Computed values

In$_3$YN$_4$ (Pm$\bar{3}$m) by DFT (PBEsol) => density of electronic states g(E) within roughly 0.2 eV on either side of the Fermi level 0.097 states/eV per atom, G$_{VRH}$ 104.8 GPa, Young's modulus (Voigt–Reuss–Hill average) 260.9 GPa, elastic tensor component C$_{11}$ 291.0 GPa, elastic tensor component C$_{12}$ 110.8 GPa, elastic tensor component C$_{44}$ 115.9 GPa
Au$_4$NiY (F$\bar{4}$3m) by r2SCAN-L => density of electronic states g(E) within roughly 0.2 eV on either side of the Fermi level 0.701 states/eV per atom
GaRu$_3$ (Pm$\bar{3}$m), keeping the Fe$_3$Ga lattice by DFT-LDA => density of electronic states g(E) within roughly 0.2 eV on either side of the Fermi level 1.038 states/eV per atom, Fermi-surface average of v$_F$ 3.640 10⁵ m/s
PtLaAs (I4$_1$md) by PBEsol+SOC => density of electronic states g(E) within roughly 0.2 eV on either side of the Fermi level 0.495 states/eV per atom
Pb$_2$AuSrGe (I4mm) by hybrid DFT (HSE06) => density of electronic states g(E) within roughly 0.2 eV on either side of the Fermi level 0.323 states/eV per atom
Sc$_3$Te$_2$Se$_2$ (C2/m) by DFT-LDA => density of electronic states g(E) within roughly 0.2 eV on either side of the Fermi level 0.351 states/eV per atom
CrCuIn$_2$S$_4$ (Amm2) by hybrid DFT (HSE06) => density of electronic states g(E) within roughly 0.2 eV on either side of the Fermi level 0.050 states/eV per atom, spin polarization near the Fermi level 49.09 %, maximum local spin moment 4.035 Bohr magnetons
Au2Ge (Fm-3m), on the lattice of Au2Si by DFT (PBEsol) => density of electronic states g(E) within roughly 0.2 eV on either side of the Fermi level 0.365 states/eV per atom, Fermi-surface average of v$_F$ 11.24 10⁵ m/s, G$_{VRH}$ 20.66 GPa, Young's modulus (Voigt–Reuss–Hill average) 59.56 GPa, elastic tensor component C$_{11}$ 193.0 GPa, elastic tensor component C$_{12}$ 157.5 GPa
PdHf$_3$ (Pm$\bar{3}$n) by hybrid DFT (HSE06) => density of electronic states g(E) within roughly 0.2 eV on either side of the Fermi level 0.756 states/eV per atom
Cu$_4$CoNb (F$\bar{4}$3m) by DFT (r2SCAN) => density of electronic states g(E) within roughly 0.2 eV on either side of the Fermi level 0.349 states/eV per atom
Cu$_3$Ag$_5$ (P2/m), under biaxial strain of -0.8% in the (001) plane by hybrid DFT (HSE06) => density of electronic states g(E) within roughly 0.2 eV on either side of the Fermi level 0.229 states/eV per atom
Nb$_4$Zr (C2/m) by DFT (r2SCAN) => density of electronic states g(E) within roughly 0.2 eV on either side of the Fermi level 1.492 states/eV per atom, G$_{VRH}$ 20.69 GPa, Young's modulus (Voigt–Reuss–Hill average) 59.32 GPa, Poisson's ratio from the Hill-averaged bulk and shear moduli 0.434, polycrystalline longitudinal elastic wave velocity v$_l$ 4.661 km/s, transverse wave speed c$_T$ in a polycrystalline solid 1.595 km/s
bcc Ti by LAK => density of electronic states g(E) within roughly 0.2 eV on either side of the Fermi level 2.216 states/eV per atom, Fermi-surface average of v$_F$ 2.959 10⁵ m/s
Y3Ru2In (P4/mmm), +1% uniaxial strain along [100] by hybrid DFT (HSE06) => density of electronic states g(E) within roughly 0.2 eV on either side of the Fermi level 0.411 states/eV per atom, strain energy E$_s$ 0.694 meV atom⁻¹, uniaxial stress (tension positive) 1.319 GPa
B2 RuGa (Pm-3m), +1.5% biaxial strain in the (001) plane by optB88-vdW => density of electronic states g(E) within roughly 0.2 eV on either side of the Fermi level 0.968 states/eV per atom, Fermi-surface average of v$_F$ 4.565 10⁵ m/s, strain energy E$_s$ 5.028 meV atom⁻¹, average of the two in-plane principal stresses (tension taken as positive) 3.908 GPa
Co$_3$Cr (P6$_3$/mmc) by r2SCAN+SOC => density of electronic states g(E) within roughly 0.2 eV on either side of the Fermi level 1.164 states/eV per atom